Computed values

At the r2SCAN+D3(BJ)-ATM level, the (100) surface of AgAlO2 (Pna21) (13.4 Å film) shows a γ_surf of 1.43 J/m². According to HSE06 hybrid DFT, the (11-20) surface of CoPtNiSi3 (R3m) (7.4 Å film) (remark: doubtful: it includes the strain energy of another functional's geometry) has a γ_surf of 1.62 J/m². According to r2SCAN+D3(BJ)+SOC, a (100)-oriented surface of NbZr4N4 (I4/m, #87) (14.1-Å-thick slab) (remark: doubtful: it includes the strain energy of another functional's geometry) has a γ_surf of 2.56 J/m². According to r2SCAN meta-GGA, the (110) surface of V2MoRu3 (P4/mmm) (8.2 Å film) (remark: doubtful: it includes the strain energy of another functional's geometry) has a γ_surf of 2.67 J/m². According to r2SCAN meta-GGA, the (001) surface of GdS2 (P21/c) (15.5 Å film) has a γ_surf of 0.85 J/m². According to r2SCAN+rVV10, the (0001) surface of PdNi2 (P-3m1) (12.4 Å film) (remark: doubtful: it includes the strain energy of another functional's geometry) has a γ_surf of 1.57 J/m². According to HSE06 hybrid DFT, a (110)-oriented surface of Mo4W2Ta (I4mm, #107) (6.7-Å-thick slab) (remark: doubtful: it includes the strain energy of another functional's geometry) has a γ_surf of 3.53 J/m². At the AM05 level, the (010) surface of LuHOSe (P21/m) (3.9 Å film) (remark: doubtful: it includes the strain energy of another functional's geometry) shows a γ_surf of 0.57 J/m².